DFT results

| compound | symmetry | functional | real part ε_1 of the complex permittivity for 633 nm light | imaginary part of the dielectric function at 633 nm |
|---|---|---|---|---|
| SrPtGa2 | Cmcm | DFT (r2SCAN) | -7.4 | 16 |
| Nb2CuS6 | C2/m | r2SCAN+rVV10 | 11 | 8.4 |
| PdLi2Sb | F-43m | DFT (r2SCAN) | -2.1 | 1.0 |
| AuNi2Zr | I-4m2 | DFT (r2SCAN) | 17 | 28 |
| Al3Ag7 | C2/m | DFT (r2SCAN) | -12 | 13 |
| Sn2RhMgSr | P4/nmm | DFT (r2SCAN) | -0.16 | 13 |
| Pt2Mg2Y | Cmc21 | DFT (r2SCAN) | -9.8 | 15 |
| La3ZnGa2 | P-3m1 | DFT (r2SCAN) | -1.8 | 25 |
| Zn2Au2CuZr | P-3m1 | DFT (r2SCAN) | -4.8 | 13 |
| Al2Pd9Sr | I41/amd | DFT (r2SCAN) | -1.6 | 19 |
| Mg2Ag2Ga | Cmc21 | DFT (r2SCAN) | -18 | 18 |
| La4N3S | R-3m | DFT (r2SCAN) | 4.9 | 0.30 |
| Sc2YP3 | Immm | DFT (r2SCAN) | 8.4 | 13 |
| LaMg2Zn2In2 | R-3m | DFT (r2SCAN) | 1.1 | 28 |
| Mo2VB2 | P4/mbm | DFT (r2SCAN) | 2.2 | 28 |
| AlTaB4 | Immm | DFT (r2SCAN) | 0.29 | 18 |
| CaRhSn3 | I4mm | DFT (r2SCAN) | -0.63 | 18 |
| Ir2TaTiY | I-4m2 | DFT (r2SCAN) | 0.64 | 16 |
| PtEr | Pnma | DFT (r2SCAN) | 0.75 | 13 |
| IrRu3La2 | R-3m | DFT (r2SCAN) | -11 | 30 |
| PdNiLa2Ge2 | P-6m2 | DFT (r2SCAN) | -2.6 | 9.1 |
| Ga3RhCa3 | C2/m | DFT (r2SCAN) | -4.7 | 15 |
| Ta4Nb3W2 | C2/m | DFT (r2SCAN) | -0.23 | 18 |
| Th2CoAu | P21/m | DFT (r2SCAN) | -5.2 | 24 |